Simulation summary

Q: What does HSE06@PBE give for a (11-20)-oriented PbMgSSe surface [P-6m2] (7.9 Å film)?
A: The calculated electronic band gap is 2.29 eV.

Q: What does r²SCAN+D3(BJ)-ATM give for Cs substituting for Ba in BaC2 [C2/c] (12.5% Cs)?
A: The net spin magnetic moment per cell is 0.997 Bohr magnetons and the highest spin moment of any atom is 0.032 Bohr magnetons.

Task: estimate the r2SCAN result for a V_H⁰ center (site 1 of 2) in HfSeH2 [R3m] (32-atom cell).
Answer: average outward relaxation of the first-neighbor shell around the defect -0.138 Å and greatest distance moved by any host atom 0.295 Å

Task: estimate the r2SCAN result for an In_Pd⁰ center (site 2 of 5) in InPd14Sb [P4/mmm] (32-atom cell).
Answer: average DOS within approximately ±0.4 eV of the Fermi level 0.851 states/eV per atom

Task: estimate the r2SCAN result for a N_O center (3-fold site) in Bi2RuNaO6 [R3] (1 in 18).
Answer: average DOS within approximately ±0.4 eV of the Fermi level 0.403 states/eV per atom

Q: What does r2SCAN give for Ba4Y4Sb3As [Amm2]?
A: The mass per unit volume is 5.290 g/cm3, the ⟨d_NN⟩ is 3.288 Å, the a-axis lattice constant is 6.878 Å, the lattice parameter b is 6.872 Å, the unit-cell edge length c is 17.87 Å and the average distance from As to its 4 nearest neighbors is 3.075 Å.

Task: estimate the MACE-MPA-0 (machine-learned potential) result for a (101)-oriented Al2BaTe4 surface [P4/nbm] (5.2 Å film).
Answer: surface energy σ 0.18 J/m2

Q: What does rev-vdW-DF2 give for a V_Sb⁰ center (site 2 of 2) in ordered AlP0.4Sb0.6 [Imm2] (30-atom cell) (remark: doubtful: the moment doesn't fit the electron count, so bands are partly filled on this k-mesh)?
A: The net spin magnetic moment per cell is 0.554 Bohr magnetons and the highest spin moment of any atom is 0.040 Bohr magnetons.

Task: estimate the r2SCAN result for a neutral B interstitial in Rh8Pd [I4/mmm] (27-atom cell).
Answer: greatest distance moved by any host atom 0.121 Å

Q: What does RS-DDH give for a S_Cl center (site 2 of 3) in TiN3Cl3 [P-1] (1 in 12)?
A: The calculated largest gap near E_F is 2.919 eV, the calculated E_gap (HOMO-LUMO) is 2.919 eV, the net spin magnetic moment per cell is 1 Bohr magnetons and the highest spin moment of any atom is 0.620 Bohr magnetons.

Q: What does HSE06 give for a (001)-oriented film of zirconium disulfide (ZrS2) (about 13 Å thick, with Te for the outermost S) (remark: doubtful: the gap is so narrow that the bands may be crossed or inverted)?
A: The calculated electronic band gap is 0.13 eV.

Task: estimate the HSE06 result for the (010) surface of BaScCuTe3 [P21/m] (8.5 Å film).
Answer: VBM depth below vacuum 5.16 eV

Task: estimate the vdW-DF2 result for a Zn_Cd center in SnCdAg2Se4 [Pm] (1 in 4) (remark: doubtful: it includes the strain energy of another functional's geometry).
Answer: substitution energy E_sub -0.28 eV

Q: What does PBEsol give for a V_Ni⁰ center (site 5 of 7) in Ni14PdCo [Amm2] (48-atom cell, from the pure elements)?
A: The defect formation enthalpy ΔH_f is 1.44 eV.

Task: estimate the r2SCAN result for Na2AgCl3 [I4/mmm].
Answer: effective mass of electrons 0.40 m₀

Task: estimate the HSE06 result for Ga4NAs2Sb [I-42m].
Answer: calculated electronic band gap 1.03 eV